Cs3Au2O4 (C2) by HSE06 hybrid DFT → calculated Eg 2.9 eV
monoclinic Na3MnCr2S6 (C2/m) by r2SCAN meta-GGA → width of the fully spin-polarized energy window below the VBM 0.78 eV, opposite-spin conduction band edge above the CBM 1.09 eV
rhombohedral LiAsF6 (lithium hexafluoroarsenate) (R-3) by r2SCAN meta-GGA → B/G 1.03, longitudinal wave speed cL 3.80 km/s, shear sound velocity 2.47 km/s, Debye-averaged speed of sound 2.71 km/s, Debye temperature TD 357 K, minimum lattice contribution to the thermal conductivity 0.95 W/m-K
orthorhombic Mo3N2Cl11 (Pca21) by r2SCAN+U+rVV10 → width of the fully spin-polarized energy window below the VBM 0.56 eV, opposite-spin conduction band edge above the CBM 0.55 eV
Pb2MnO2Cl2 (C2/m) by HSE06 hybrid DFT → calculated Eg 2.9 eV
tetragonal HfF4 (hafnium tetrafluoride) (I41/amd) by r2SCAN meta-GGA → band gap Eg neglecting spin-orbit coupling (r2SCAN) 7.44 eV
triclinic Fe4Ni5Pt3 (P-1) by r2SCAN meta-GGA → size of the spin moment per iron atom with spin-orbit interaction included 3.14 Bohr magnetons, size of the spin moment per nickel atom with spin-orbit interaction included 0.80 Bohr magnetons, size of the spin moment per platinum atom with spin-orbit interaction included 0.37 Bohr magnetons, total spin magnetic moment with spin-orbit coupling 16.84 μB per formula unit
tetragonal Pt12AgZn3 (P4/mmm) by r2SCAN meta-GGA → average imaginary part of the interband relative permittivity (800–2500 nm) 53
cubic Gd2Mn2O7 (Fd-3m) by r2SCAN+U → effective density of states for holes at room temperature 1.5e+20 cm^-3, splitting between the top valence band and the next same-spin band 0.00 eV, energy separation between the spin-up and spin-down valence-band maxima 0.25 eV
Ni2RuIr2 (Immm) by r2SCAN meta-GGA → total magnetic moment per atom 0.3 μ_B/atom
monoclinic La2SnBr8 (C2/m) by HSE06 hybrid DFT → calculated Eg 3.2 eV
rhombohedral SrPt2Zn (R-3m) by r2SCAN meta-GGA → DOS(EF) (with SOC) 0.35 per eV per atom
orthorhombic Ta7Nb5 (Immm) by r2SCAN meta-GGA → volume per atom 18 Å³ per atom
cubic SrMo4O12 (Im-3m) by r2SCAN+U → volume-normalised absorption cross-section of a small spherical particle in water over 400–700 nm 3.1 μm²/μm³, volume-normalised absorption cross-section of a small spherical particle in water over 700–1350 nm 34 μm²/μm³
rhombohedral La2CuZnO6 (R-3) by r2SCAN meta-GGA → electric field gradient (EFG) Vzz at oxygen nuclei 11.4 ×10²¹ V/m², electric field gradient asymmetry η at the oxygen nucleus 0.06, O quadrupolar coupling constant CQ (absolute value) 7.03 MHz, max. NQR freq. (O) 2.11 MHz
tetragonal Ba2SrBi2 (P4/mbm) by r2SCAN+rVV10 → 5p orbital population per Ba atom (occupied states) 6.0, occupied Ba 5p band center relative to the Fermi level -13.75 eV, 6s orbital population per Bi atom (occupied states) 1.9, occupied Bi 6s band center relative to the Fermi level -9.82 eV, 6p orbital population per Bi atom (occupied states) 4.8, occupied Bi 6p band center relative to the Fermi level -1.30 eV
Tl2ZnMnF6 (Fm-3m) by r2SCAN+U → total magnetic moment per atom 0.0 μ_B/atom
Ra3MgNb2O9 (P-3m1) by r2SCAN meta-GGA → Nb quadrupolar coupling constant CQ (absolute value) 6.78 MHz, max. NQR freq. (Nb) 1.13 MHz
orthorhombic FeGe2O4 (Imma) by r2SCAN+U → total magnetic moment per atom 0.0 μ_B/atom
MnGaMoO6 (P42nm) by r2SCAN+U → energy above the convex hull 39 meV per atom, crystallographic density Dx 5.76 g/cm^3
orthorhombic La2ZnScSe5 (Cmc21) by r2SCAN meta-GGA → orbital-resolved DOS at EF for La 5d (eV⁻¹ per La atom) 0.44, orbital-resolved DOS at EF for La 4f (eV⁻¹ per La atom) 0.17, orbital-resolved DOS at EF for Zn 3d (eV⁻¹ per Zn atom) 0.001, orbital-resolved DOS at EF for Sc 3d (eV⁻¹ per Sc atom) 0.63, orbital-resolved DOS at EF for Se 4p (eV⁻¹ per Se atom) 0.029
monoclinic NiCoSe4 (C2/m) by r2SCAN+rVV10 → volume per atom 18 Å³ per atom
monoclinic TlCdFeCl5 (C2/c) by r2SCAN+U+rVV10 → total magnetic moment per atom 0.0 μ_B/atom
monoclinic Sc3Ti2NbN6 (C2/m) by r2SCAN meta-GGA → nearest-neighbour Ti–N distance 2.14 angstrom, nearest-neighbour Nb–N distance 2.18 angstrom, nearest-neighbour Sc–N distance 2.20 angstrom